Computed values

amorphous oxide of In and Zn in the atomic ratio 1:3, O atom (of a hydroxyl; neighbours Zn at 1.98 Å (which has 4 O), In at 2.28 Å (5 O); H at 0.987 Å; 0.99 Å from the defect) at interstitial H (charge +1; as a hydroxyl; nearest metals Zn at 2.3 Å, In at 2.7 Å, Zn at 2.7 Å, Zn at 2.8 Å and In at 2.8 Å), 1 eV broadening, energy scale calibrated to ZnO's measured peak
functional: r2SCAN with half a core hole
remark: not checked against measurements; a learned potential made the glass
absolute height of the 1st of 2 peaks in the oxygen K-edge absorption spectrum: 0.66 Mb
absolute height of the 2nd of 2 peaks in the oxygen K-edge absorption spectrum: 1.23 Mb

amorphous In-Ga-Zn oxide (In:Ga:Zn = 10:1:1), O atom (neighbours Ga at 1.89 Å (which has 4 O), Zn at 2.17 Å (4 O), In at 2.18 Å (5 O), In at 2.32 Å (5 O); 2.42 Å from the defect) at an O vacancy (charge +2; the missing O was bonded to 2 In, 1 Ga and 1 Zn; nearest metals Zn at 1.9 Å, In at 2.3 Å, In at 2.5 Å, Ga at 2.5 Å and Ga at 3.6 Å), 1 eV broadening, energy scale calibrated to ZnO's measured peak
functional: r2SCAN with half a core hole
remark: not checked against measurements; a learned potential made the glass
absolute height of the 1st of 3 peaks in the oxygen K-edge absorption spectrum: 1.12 Mb
absolute height of the 2nd of 3 peaks in the oxygen K-edge absorption spectrum: 1.14 Mb
O K-edge XANES peak cross-section (peak 3 of 3): 0.70 Mb

InGaZnO₄ in the amorphous phase, O atom (neighbours Ga at 1.80 Å (which has 4 O), Zn at 1.99 Å (4 O), Zn at 2.04 Å (5 O)), defect-free, quenched sample 1, rearranged to a lower form, 1 eV broadening, energy scale calibrated to ZnO's measured peak
functional: r2SCAN with half a core hole
remark: not checked against measurements; a learned potential made the glass
absolute height of the 1st of 3 peaks in the oxygen K-edge absorption spectrum: 0.74 Mb
absolute height of the 2nd of 3 peaks in the oxygen K-edge absorption spectrum: 1.18 Mb
O K-edge XANES peak cross-section (peak 3 of 3): 1.06 Mb

amorphous oxide with a metal composition of In:Ga:Zn = 1:2:1, O atom (of a hydroxyl; neighbours Ga at 1.92 Å (which has 4 O), Ga at 1.99 Å (5 O); H at 0.981 Å; 0.98 Å from the defect) at interstitial H (charge +1; as a hydroxyl; nearest metals Ga at 2.4 Å, Ga at 2.4 Å, Ga at 2.7 Å, Ga at 2.8 Å and Ga at 3.2 Å), 1 eV broadening, energy scale calibrated to ZnO's measured peak
functional: LAK with a full core hole on r2SCAN geometries
remark: not checked against measurements; a learned potential made the glass; includes a lasting rearrangement of the glass
absolute height of the 1st of 2 peaks in the oxygen K-edge absorption spectrum: 1.39 Mb
absolute height of the 2nd of 2 peaks in the oxygen K-edge absorption spectrum: 1.05 Mb

amorphous oxide with a metal composition of In:Ga:Zn = 2:1:2, O atom (neighbours Zn at 2.02 Å (which has 4 O), Zn at 2.03 Å (4 O), In at 2.19 Å (6 O), In at 2.19 Å (6 O)), defect-free, quenched sample 2, 1 eV broadening, energy scale calibrated to ZnO's measured peak
functional: r2SCAN with half a core hole
remark: not checked against measurements; a learned potential made the glass
absolute height of the 1st of 2 peaks in the oxygen K-edge absorption spectrum: 1.25 Mb
absolute height of the 2nd of 2 peaks in the oxygen K-edge absorption spectrum: 1.02 Mb

amorphous oxide of In and Ga in the atomic ratio 3:1, O atom (neighbours In at 2.14 Å (which has 6 O), In at 2.19 Å (6 O), In at 2.19 Å (6 O), In at 2.35 Å (6 O)), defect-free, quenched sample 4, 1 eV broadening, energy scale calibrated to ZnO's measured peak
functional: r2SCAN with a full core hole
remark: not checked against measurements; a learned potential made the glass
absolute height of the 1st of 3 peaks in the oxygen K-edge absorption spectrum: 1.08 Mb
absolute height of the 2nd of 3 peaks in the oxygen K-edge absorption spectrum: 0.74 Mb
O K-edge XANES peak cross-section (peak 3 of 3): 0.91 Mb

amorphous oxide with a metal composition of In:Ga:Zn = 5:1:3, O atom (neighbours Zn at 1.95 Å (which has 4 O), Ga at 2.06 Å (5 O), In at 2.10 Å (5 O), In at 2.34 Å (6 O)), defect-free, quenched sample 4, 1 eV broadening, energy scale calibrated to ZnO's measured peak
functional: LAK with a full core hole on r2SCAN geometries
remark: not checked against measurements; a learned potential made the glass
absolute height of the 1st of 3 peaks in the oxygen K-edge absorption spectrum: 1.07 Mb
absolute height of the 2nd of 3 peaks in the oxygen K-edge absorption spectrum: 0.76 Mb
O K-edge XANES peak cross-section (peak 3 of 3): 0.43 Mb

amorphous oxide with a metal composition of In:Ga:Zn = 3:1:1, O atom (neighbours Ga at 1.86 Å (which has 4 O), Ga at 2.06 Å (4 O), In at 2.18 Å (6 O), In at 2.33 Å (6 O); 2.35 Å from the defect) at an O vacancy (charge 0; the missing O was bonded to 1 In and 2 Ga; nearest metals Ga at 1.6 Å, In at 1.7 Å, Ga at 2.4 Å, Zn at 2.6 Å and In at 3.4 Å), 1 eV broadening, energy scale calibrated to ZnO's measured peak
functional: LAK with a full core hole on r2SCAN geometries
remark: not checked against measurements; a learned potential made the glass
absolute height of the 1st of 2 peaks in the oxygen K-edge absorption spectrum: 1.20 Mb
absolute height of the 2nd of 2 peaks in the oxygen K-edge absorption spectrum: 0.99 Mb

amorphous oxide with a metal composition of In:Ga:Zn = 2:2:1, O atom (neighbours Ga at 1.88 Å (which has 4 O), In at 2.08 Å (4 O), In at 2.15 Å (6 O), In at 2.40 Å (6 O)), defect-free, quenched sample 3, 1 eV broadening, energy scale calibrated to ZnO's measured peak
functional: r2SCAN with a full core hole
remark: not checked against measurements; a learned potential made the glass
absolute height of the 1st of 3 peaks in the oxygen K-edge absorption spectrum: 0.92 Mb
absolute height of the 2nd of 3 peaks in the oxygen K-edge absorption spectrum: 1.19 Mb
O K-edge XANES peak cross-section (peak 3 of 3): 0.55 Mb

amorphous oxide with a metal composition of In:Ga:Zn = 2:1:1, O atom (of a hydroxyl; neighbours Zn at 2.02 Å (which has 4 O), Zn at 2.09 Å (5 O), In at 2.17 Å (6 O); H at 0.996 Å; 1.0 Å from the defect) at interstitial H (charge +1; as a hydroxyl; nearest metals Zn at 2.4 Å, In at 2.6 Å, Zn at 2.6 Å, Ga at 2.7 Å and In at 2.8 Å), 1 eV broadening, energy scale calibrated to ZnO's measured peak
functional: r2SCAN with a full core hole
remark: not checked against measurements; a learned potential made the glass; includes a lasting rearrangement of the glass
absolute height of the 1st of 3 peaks in the oxygen K-edge absorption spectrum: 0.88 Mb
absolute height of the 2nd of 3 peaks in the oxygen K-edge absorption spectrum: 1.40 Mb
O K-edge XANES peak cross-section (peak 3 of 3): 0.63 Mb

amorphous In-Zn oxide (In:Zn = 1:1), O atom (neighbours Zn at 1.89 Å (which has 4 O), Zn at 1.98 Å (4 O), In at 2.04 Å (6 O), In at 2.15 Å (6 O)), defect-free, quenched sample 4, 1 eV broadening, energy scale calibrated to ZnO's measured peak
functional: LAK with a full core hole on r2SCAN geometries
remark: not checked against measurements; a learned potential made the glass
absolute height of the 1st of 2 peaks in the oxygen K-edge absorption spectrum: 0.94 Mb
absolute height of the 2nd of 2 peaks in the oxygen K-edge absorption spectrum: 1.04 Mb

amorphous In-Ga-Zn oxide (In:Ga:Zn = 1:3:6), O atom (neighbours Ga at 1.82 Å (which has 4 O), In at 2.03 Å (5 O), Zn at 2.16 Å (5 O)), defect-free, quenched sample 1, 1 eV broadening, energy scale calibrated to ZnO's measured peak
functional: LAK with a full core hole on r2SCAN geometries
remark: not checked against measurements; a learned potential made the glass
absolute height of the 1st of 3 peaks in the oxygen K-edge absorption spectrum: 0.89 Mb
absolute height of the 2nd of 3 peaks in the oxygen K-edge absorption spectrum: 0.59 Mb
O K-edge XANES peak cross-section (peak 3 of 3): 0.45 Mb

amorphous oxide with a metal composition of In:Ga:Zn = 4:2:3, O atom (neighbours Ga at 1.85 Å (which has 4 O), Ga at 1.85 Å (4 O), In at 2.21 Å (6 O)), defect-free, quenched sample 2, 1 eV broadening, energy scale calibrated to ZnO's measured peak
functional: LAK with a full core hole on r2SCAN geometries
remark: not checked against measurements; a learned potential made the glass
absolute height of the 1st of 3 peaks in the oxygen K-edge absorption spectrum: 1.01 Mb
absolute height of the 2nd of 3 peaks in the oxygen K-edge absorption spectrum: 0.97 Mb
O K-edge XANES peak cross-section (peak 3 of 3): 0.34 Mb

In₂O₃ in the amorphous phase, O atom (neighbours In at 2.07 Å (which has 5 O), In at 2.14 Å (5 O), In at 2.18 Å (5 O), In at 2.33 Å (6 O)), defect-free, quenched sample 4, 1 eV broadening, energy scale calibrated to ZnO's measured peak
functional: r2SCAN with a full core hole
remark: not checked against measurements; a learned potential made the glass
absolute height of the 1st of 2 peaks in the oxygen K-edge absorption spectrum: 1.03 Mb
absolute height of the 2nd of 2 peaks in the oxygen K-edge absorption spectrum: 0.94 Mb

amorphous oxide with a metal composition of In:Ga:Zn = 1:1:4, O atom (neighbours Ga at 1.85 Å (which has 4 O), Ga at 1.88 Å (3 O), Zn at 2.01 Å (5 O); 2.78 Å from the defect) at an O vacancy (charge 0; the missing O was bonded to 1 In, 1 Ga and 1 Zn; nearest metals Ga at 1.4 Å, In at 1.8 Å, Zn at 2.5 Å, In at 3.5 Å and In at 3.5 Å), 1 eV broadening, energy scale calibrated to ZnO's measured peak
functional: LAK with a full core hole on r2SCAN geometries
remark: not checked against measurements; a learned potential made the glass
absolute height of the 1st of 3 peaks in the oxygen K-edge absorption spectrum: 1.16 Mb
absolute height of the 2nd of 3 peaks in the oxygen K-edge absorption spectrum: 1.13 Mb
O K-edge XANES peak cross-section (peak 3 of 3): 0.43 Mb

amorphous oxide of In and Ga in the atomic ratio 1:1, O atom (neighbours Ga at 1.84 Å (which has 4 O), In at 2.08 Å (6 O), In at 2.10 Å (5 O); 2.47 Å from the defect) at an O vacancy (charge 0; the missing O was bonded to 3 In and 1 Ga; nearest metals Ga at 1.7 Å, In at 2.0 Å, In at 2.5 Å, In at 2.7 Å and In at 3.2 Å), 1 eV broadening, energy scale calibrated to ZnO's measured peak
functional: r2SCAN with half a core hole
remark: not checked against measurements; a learned potential made the glass; it may ionize in a larger cell
absolute height of the 1st of 2 peaks in the oxygen K-edge absorption spectrum: 0.85 Mb
absolute height of the 2nd of 2 peaks in the oxygen K-edge absorption spectrum: 1.24 Mb